Simulation summary

* O vacancy near an interface of the HfO2/SiO2/Si(110) stack, Hf-coordinated site (CN = 3) in a-HfO2, d = 1.5 Å from interface 2, the first SiO2/HfO2 junction: HISS (remark: one site in one model; a lower structure may be missing; the same calculation in HSE06 missed its lab check) ε(+2/+1) − E_VBM, Si 0.32 eV
* interstitial H atom near the interface of an Al2O3 layer on Si(001), 0.2 Å into the Si from interface 2, the lower (001) face of Si against Al2O3, bonded to 1 O at charge +1, bonded to 1 Si at charge -1: r²SCAN (remark: one site in one model; a metastable level in HSE06; the same calculation in HSE06 missed its lab check) ε(+1/0) − E_VBM, Si 0.56 eV, ε(0/-1) − E_VBM, Si 0.20 eV
* Si dangling bond (backed by two Si and one O) near the interface of SiO2 on Si(001) under 1.5% biaxial tension, 0.8 angstroms inside the silicon from interface 2: HSE06 (remark: one site in one model; this method failed its lab check) ε(+1/0) − E_VBM, Si 0.45 eV, trap level depth Ec − Et for the +1/0 transition, relative to Ec of silicon 0.43 eV, (+1/0) charge transition level above the VBM of amorphous SiO2 4.73 eV, EC − Et (+1/0, a-SiO2) 2.74 eV
* near-interface Si dangling bond (back bonds: 2 N, 1 O) in Si4O5N2 on Si(001), distance from interface 1 into the amorphous Si4O5N2: 4.1 Å: HSE06 (remark: one site in one model; one charge is only metastable; this method missed its lab check) ε(+1/0) − E_VBM, Si -0.12 eV, ε(0/-1) − E_VBM, Si 1.31 eV
* interstitial H atom near the interface of a Si3N4 layer on Si(001), 0.3 Å into Si from interface 2, 1 N bond(s) at q = +1, 1 Si bond(s) at q = -1: HISS (remark: one site in one model; a metastable level in HSE06; the H stays a proton, with its electrons on the stack's own atoms; the same calculation in HSE06 missed its lab check) ε(+1/0) − E_VBM, Si 0.96 eV, ε(0/-1) − E_VBM, Si 0.56 eV
* interstitial H atom near the interface of a HfO2 layer on Si(001), 0.3 Å into the Si from interface 1, the upper (001) face of Si against HfO2, bonded to 1 O at charge +1, bonded to 2 Hf at charge -1: r²SCAN (remark: one site in one model; one charge is only metastable; a lower state of another sort isn't counted; its depth differs with its charge; the same calculation in HSE06 missed its lab check) ε(+1/0) − E_VBM, Si 2.61 eV, ε(0/-1) − E_VBM, Si -0.42 eV
* O vacancy near an interface of the Hf0.5Zr0.5O2/SiO2/Si(001) stack, 1.7 Å into the amorphous SiO2 from interface 3, the second interface of SiO2 with Hf0.5Zr0.5O2, at a site bonded to 2 Si: TASK (remark: one site in one model; one charge is only metastable; not converged with the cell's size; the same calculation in HSE06 missed its lab check) ε(+2/0) − E_VBM, Si -0.18 eV
* near-interface Si dangling bond (back bonds: 2 Si, 1 O) in a ZrO2/SiO2/Si(001) stack, 0.5 Å from the bottom SiO2/Si(001) interface (interface 4), on the Si side: TASK (remark: one site in one model; the same calculation in HSE06 failed its lab check) ε(0/-1) − E_VBM, Si 0.80 eV